First-principles data

Calculations on ordered In1.5Al0.5NP (Cm) with PBEsol yield a mean atomic volume of 18.7 Å3/atom.
Calculations on SbInSe2 (Cm) with HSE06 yield a mean atomic volume of 29.0 Å3/atom.
Calculations on AgZn2BO4 (I-42m) with PBEsol yield a mean atomic volume of 10.3 Å3/atom.
With AM05, we obtain for BaSrSn (F-43m) a mean atomic volume of 45.2 Å3/atom.